Simulation summary

At the HSE level, Cl substituting for C adjacent to Mg substituting for Si in 4H-carborundum (space group P63mc) (4H polytype, charge 0, spin 1/2, on the hexagonal site of C and the quasi-cubic site of Si, about C1 symmetry, nucleus: C with 4 Si at 1.83 to 1.90 Å, 1.83 Å from the atom with the most spin, the lower in isotropic coupling's size of 2 such) shows a carbon-13 contact hyperfine coupling of 24.6 MHz, a ¹³C anisotropic hyperfine parameter b (A∥ = a + 2b) of 2.18 MHz, an atomic spin population (Voronoi partitioning) of 0.029 electrons, a Ns↑ − Ns↓ in the atom's PAW sphere of 0.003 electrons and a net p-electron spin within the atom's projector augmented-wave sphere of 0.006 electrons. According to HSE, Ir at a substitutional site in cubic diamond (carbon) (charge 0, spin 1/2, about C3v symmetry, nucleus: C with 4 C at 1.51 to 1.55 Å, 3.83 Å from the atom with the most spin, mean of 3 alike) has a carbon-13 contact hyperfine coupling of 35.8 MHz, a ¹³C anisotropic hyperfine parameter b (A∥ = a + 2b) of 2.77 MHz, an atomic spin population (Voronoi partitioning) of 0.025 electrons, a Ns↑ − Ns↓ in the atom's PAW sphere of 0.005 electrons and a net p-electron spin within the atom's projector augmented-wave sphere of 0.013 electrons.